Simulation summary

At the RPBE//r2SCAN+rVV10 level, the reaction Hf(OiPr)4 → Hf(OiPr)3* + OiPr* (Hf(OiPr)4 = tetraisopropoxohafnium) on clean Ru(0001) (1.57 nm² cell) (remark: r2SCAN+rVV10 missed its lab check on barriers; the saddle may be that of another motion) shows an activation barrier (from the adsorbed state) of 0.32 eV and a transition-state energy (relative to the separated reactants) of 1.30 eV.

At the r2SCAN ΔSCF on r2SCAN+rVV10 geometries level, a Cl atom (in ClMoO2; bonded to Mo) of the adsorbed product of the step MoO2Cl2 → MoO2Cl* + Cl* on clean Al(111) (coverage 0.91 per nm²) (remark: not checked against measurements; not fully relaxed in its magnetic state; the product may have lower forms) shows a core-level Cl 2p3/2 binding-energy shift (relative to Cl bonded to Mo in gaseous MoO2Cl2, after adding the adsorbate-free surface's work function) of -4.42 eV, an initial-state part of the Cl 2p3/2 shift (relative to Cl bonded to Mo in gaseous MoO2Cl2, after adding the adsorbate-free surface's work function) of -1.97 eV and a final-state (screening) part of the Cl 2p3/2 shift (relative to Cl bonded to Mo in gaseous MoO2Cl2, after adding the adsorbate-free surface's work function) of -2.45 eV.

At the hybrid DFT (HSE06) level, a Ge vacancy near the interface of pseudomorphic Si0.75Ge0.25 on Si(001) (0.7 Å into the Si0.75Ge0.25 from interface 1, at a site bonded to 4 Si) (remark: one site in one model) shows a net spin moment (charge state -2) of 0.00 μB and a shortest distance across the vacancy, Si-Si (charge state -2) of 2.54 Å.

According to ωB97M-V//ωB97X-D3(BJ), the unimolecular decomposition of AlHI(g) to AlI(g) and H(g) (remark: not checked against measurements) has a bond dissociation energy at 0 K of 1.41 eV.

At the RPBE//rev-vdW-DF2 level, cleavage of hydrogen from surface-bound SiHCH3, with SiCH3 and H both staying adsorbed, on C54-TiSi2(111) terminated by silicon shows an activation barrier from the adsorbed reactant of 0.54 eV.

According to ωB97M-V//ωB97X-D3(BJ), GeClBr2⁻(g) → GeClBr(g) + Br⁻(g) (remark: not checked against measurements) has a dissociation energy at 0 K of 1.96 eV.

At the rev-vdW-DF2//r2SCAN+rVV10 level, AlCl3/a-Si3N4 (4.3 F nm⁻², 4.3 NH nm⁻²) (coverage 0.86 per nm², intact) (remark: not checked against measurements; one small patch, and a learned potential made the glass; counts from the monomer, though the vapour can be largely dimers; the surface is metastable, as it has a lower form) shows an adsorption energy (negative if bound) of -1.55 eV.

According to r2SCAN + harmonic transition-state theory, non-defect O atom near the interface of a-In3GaZn2O8 with an a-HfO2 overlayer (1.2 Å into the amorphous HfO2 from interface 2, total charge +1, reaction: O-H → H on another O, sought towards the channel's middle) (remark: one path at one site in one model; only H's modes are counted; no tunnelling; not checked against measurements) has a kinetic isotope effect on the forward rate, hydrogen over deuterium (at 125 °C) of 3.7 and a kinetic isotope effect on the forward rate, hydrogen over deuterium (at 400 °C) of 2.3.